Formula & Space group & System & Theory & Remark & Result \\
\hline
Sb-O cleavage step in aqueous H$_{3}$PO$_{4}$ etching of Sb(OH)$_{2}$-OSb(OH)$_{2}$, a model cluster for native oxide on an III-V compound of Sb & - & 3 additional explicit water molecules, 1 M etchant, associative mechanism & LC-ωPBE-D3(BJ)/SMD//B3LYP-D4 & this method missed its lab check & reactant-complex free energy at 25 °C, referenced to the free reactants 2.6 kJ mol⁻¹ \\
amorphous In-Ga-Zn-O (In:Ga:Zn = 1:1:2) & - & O atom (bonded to 1 In, 1 Ga and 1 Zn; to 1 In, 1 Ga and 2 Zn without the defect; 3.60 Å from the defect) at an O vacancy (charge +2; the missing O was bonded to 1 Ga and 3 Zn; nearest metals Zn at 1.7 Å, Zn at 2.4 Å, Ga at 2.4 Å, Zn at 3.0 Å and Ga at 3.3 Å) & HSE06 on r²SCAN geometries & such values missed their lab check; a learned potential made the glass; includes a lasting rearrangement of the glass & ¹⁷O quadrupolar coupling constant C_Q 5.94 MHz \\
gaseous IrOCl3 & - & name: trichlorooxoiridium & binary-encounter-Bethe (BEB) theory on G0W0 levels//ωB97X-D3(BJ) & not checked against measurements & σ$_{ion}$ (total, electron impact, 100 eV) 16.4 Å²; σ$_{ion}$ (total, electron impact, 200 eV) 13.1 Å²; σ$_{ion}$ (total, electron impact, 500 eV) 7.72 Å²; σ$_{ion}$ (total, electron impact, 1000 eV) 4.69 Å² \\
hexagonal La$_{2}$O$_{3}$ & P$\bar{3}$m1 & point defect O$_\text{i}$, net spin moment: 1 μB for charge -1, 0 μB for charge -2 & HISS & one charge is never the lowest (negative U); the carrier changes its orbital on the way; such barriers missed their lab check, and real ones can be far lower & ΔE$_{b}$ for electron capture, q = -1 (classical, from potential energy curves along the configuration coordinate) 0.87 eV; electron capture barrier from Marcus theory (initial charge state -1) 0.98 eV \\
structurally distorted (100)-oriented cubic TaN with a bare surface & - & surface N atom (bonded to 5 Ta, and to Ti of the adsorbate; 0.6 Å below the adsorbate-free surface's top heavy atom) beside intact adsorbed TiCl4, surface concentration Γ = 0.65 nm⁻² & r²SCAN ΔSCF on r²SCAN+rVV10 geometries & its lab check passed, but had no case like this; the thin slab distorts; the surface is metastable, as it has a lower form; the slab is probably too thin, so it may be 0.4 eV off & binding energy of the N 1s photoemission line (zero at the Fermi level, calibrated using one measured line) 398.08 eV; E$_{B}$(N 1s) − E$_{B}$(substrate N 1s) -0.34 eV; N 1s initial-state shift vs. the substrate line -0.41 eV; relaxation contribution to the N 1s chemical shift with respect to the substrate peak 0.07 eV \\
monoclinic ZrO$_{2}$ & P2$_{1}$/c & Ca$_\text{Zr}$-V$_\text{O}$ associate, global-minimum configuration found for each charge state & HSE06 & not checked against measurements & lowest eigenvalue of the elastic dipole tensor in charge state 0 (positive for lattice expansion) 5.1 eV; second-largest principal component of the elastic dipole tensor for charge state 0 (positive if the defect expands the lattice) 6.6 eV; elastic dipole tensor, max. principal value (q = 0, > 0 for expansion) 7.0 eV \\
Nb$_{3}$Al & Pm$\bar{3}$n & freestanding 0.72-nm-thick (100)-oriented thin film, 5-atomic-layer slab, Al/Nb termination on both surfaces, T = 300 K, transport along the higher-conductivity in-plane <100> direction & PBEsol + non-self-consistent spin-orbit coupling on rescaled r²SCAN geometries & not checked against measurements; functionals differ widely on its moments & ballistic conductance per unit width 5.49 G₀/nm; ballistic electrical conductance divided by cross-section area 0.599 ×10¹⁵ S/m²; bulk-normalized ballistic conductance per area 0.662; (σ/τ)/(σ/τ)_bulk at equal constant τ 0.701 \\
amorphous In-Ga-Zn-O (In:Ga:Zn = 5:1:6) & - & O atom (bonded to 2 In and 1 Zn; to 2 In and 2 Zn without the defect; 1.68 Å from the defect) at interstitial H (charge +1; as a hydroxyl; nearest metals Zn at 2.4 Å, In at 2.5 Å, In at 2.6 Å, In at 2.7 Å and In at 3.0 Å) & LAK on r²SCAN geometries & such values missed their lab check; a learned potential made the glass; the structure isn't a minimum in HSE06 & ¹⁷O quadrupolar coupling constant C_Q 2.29 MHz \\
Ga-on-As substitution close to the Al$_{2}$O$_{3}$/In$_{0.5}$Ga$_{0.5}$As(110) heterointerface & - & 0.7 Å into the In0.5Ga0.5As from interface 1, the upper (110) face of In0.5Ga0.5As against Al2O3, at a site bonded to 1 Al + 2 Ga + 1 In, Fermi level at the VBM of In0.5Ga0.5As, against α-Ga and grey As & HSE06 & one site in one model; includes a wider rearrangement of the stack; a hybrid's energy for a metal is a doubtful reference; not checked against measurements & E$_{f}$ (q = +1) 0.13 eV \\
amorphous In-Ga-Zn-O (In:Ga:Zn = 2:3:1) & - & In atom (neighbours O at 2.12, 2.12, 2.18, 2.19, 2.22 and 2.23 Å; nearest metal Ga at 3.14 Å; 2.6 Å from the defect) at interstitial H (charge +1; as a hydroxyl; nearest metals Ga at 2.5 Å, In at 2.6 Å, In at 2.8 Å, In at 2.8 Å and In at 3.1 Å) & LAK on r²SCAN geometries & such values missed their lab check, which had only other elements; a learned potential made the glass; the sign means little, as η is near 1 & C_Q(¹¹⁵In) 83 MHz; electric field gradient asymmetry parameter 0.91 \\
zb-AlN:Sr,Hf with Sr on 12.5% and Hf on 12.5% of cation sites & - & fully relaxed, single Al$_{36}$Sr$_{6}$Hf$_{6}$N$_{48}$ SQS & r²SCAN & not checked against measurements & unit-cell parameter a 4.582 Å \\
amorphous In-Ga oxide (In:Ga = 1:5) & - & O atom (bonded to 4 Ga at 1.95 to 2.11 Å), defect-free, quenched sample 5 & r²SCAN & such values missed their lab check; a learned potential made the glass & ¹⁷O quadrupolar coupling constant C_Q 2.88 MHz; electric field gradient asymmetry parameter 0.45 \\